optB88-vdW//rev-vdW-DF2 gives hfac* + CH3OH* → Hhfac* + CH3O* on Rh(211) (Hhfac: hexafluoroacetylacetone (enol), hfac: hexafluoroacetylacetonate) (remark: not checked against measurements) a ΔE_r (each adsorbed species calculated separately) of -0.39 eV. rev-vdW-DF2 predicts that decomposition of adsorbed Si(CH3)(OH) to adsorbed SiCH3 and adsorbed OH on the Mo(110) surface (remark: not checked against measurements) has a ΔE_r (each adsorbed species calculated separately) of -0.71 eV. rev-vdW-DF2//r²SCAN+rVV10 gives the reaction HfCl4 → HfCl3* + Cl* at a full inhibitor layer of hexanethiol (bound by HexSH → C6H13S* + ½ H2; 5.7 per nm²), less one molecule per cell, on clean (0001) surface of ruthenium (in-plane cell area 1.57 nm²) (remark: not checked against measurements; the inhibitors move aside, over an unknown barrier) a reaction energy to the adsorbed products, relative to the separated reactants of -0.79 eV. r²SCAN on r²SCAN+rVV10 geometries gives the reaction Hf-O + CH3OH → Hf-OCH3 + H-O of one molecule with one Hf-O bond in a-HfO2 (lowest-lying among such bonds considered) (remark: the same calculation in r2SCAN+rVV10 missed its lab check on reaction energies; a learned potential made the glass; the search is unsure in glasses with a metal; the attacked bond doesn't fully break) an E(product) − E(empty glass) − E(free molecule) of 0.20 eV. PBE0-D3(BJ) on r²SCAN+rVV10 geometries predicts that the reaction Si-O + H2O → Si-OH + H-O of one molecule with one Si-O bond in low-density amorphous SiO2 network (lowest-lying among such bonds considered) (remark: the same calculation in r2SCAN+rVV10 missed its lab check on reaction energies; the glass is a bond-switching model) has an E(product) − E(empty glass) − E(free molecule) of -0.56 eV. RPBE//r²SCAN+rVV10 predicts that the reaction aniline → NHPh* + H* (by N-H scission) on clean (110) surface of copper (in-plane cell area 1.08 nm²) (remark: not checked against measurements) has a ΔE, separated reactants → adsorbed products, annealed surface of 0.80 eV. rev-vdW-DF2//r²SCAN+rVV10 predicts that the reaction [C2H5O]* + Hf(MeCp)2Me(OMe) → Me* + [C2H5O]Hf(MeCp)2(OMe) (Hf(MeCp)2Me(OMe) = methoxo(methyl)bis(methylcyclopentadienyl)hafnium) at a full inhibitor layer of ethanol (bound by EtOH → C2H5O* + ½ H2; 6.7 per nm²) on clean (110) surface of tungsten (in-plane cell area 1.48 nm²) (remark: not checked against measurements) has a reaction energy to the adsorbed products, relative to the separated reactants of -0.26 eV. optB88-vdW//rev-vdW-DF2 predicts that the reaction Ti(N(CH3)2)3(NH2)(Cp)* → Ti(N(CH3)2)3(Cp)* + NH2* on N/Ti-terminated TiN(100) (remark: this method puts whole depositions too far uphill) has a ΔE_r (each adsorbed species calculated separately) of 0.40 eV.